## Y2(CN2)3 (yttrium carbodiimide) (C2/m), self-trapped hole (STH)
r2SCAN meta-GGA results
EST: 0.38 eV
energy level above the valence band maximum: 0.97 eV
lattice deformation energy: 0.59 eV

## AgGaxAl1−xO2 (x = 0.5) (R-3m), statistically disordered mixed crystal
r2SCAN meta-GGA results
heat of mixing: 4.7 meV per atom
ΔH_mix/[x(1 − x)]: 0.075 eV per shared site
density: 6.80 g cm⁻³
relative volume deviation from Vegard's law: 0.0 %

## wurtzite GaN (P63mc), Be on Ga's site next to In on Ga's site
r2SCAN meta-GGA results
complex binding energy for (Be_Ga-In_Ga)^{-} from Be_Ga^{-} + In_Ga^{0} (> 0 is attractive): 0.07 eV

## Bi4SnS7 (P-3m1), (0001) surface, ending in S over Bi, S and Sn, from the bulk band edges
r²SCAN+rVV10 results
ionization energy: 6.10 eV

## K2NiF4-type calcium orthogermanate, Ge_i
HSE06 hybrid DFT results
ε(2−/−) − Ev: 4.03 eV
Ec − ε(2−/−): 1.05 eV

## Sc5Ge3 (P63/mcm), Sc migration by the vacancy mechanism, path: the easiest
r²SCAN on a learned potential's paths results
migration barrier: 1.33 eV

## wurtzite zinc(II) selenide, Se_i
r²SCAN with HSE06 band edges results
number of unpaired electrons in the +1 charge state: 1
number of unpaired electrons in the 0 charge state: 0.00

## rock-salt magnesia, interstitial Co (Co_i) diffusion, neutral, unpaired electrons: 1
CCSD(T) embedded in RPA+ results
remark: The program warned of embedding_open_shell_cut; this method missed its lab check
migration energy for three-dimensional diffusion: 0.11 eV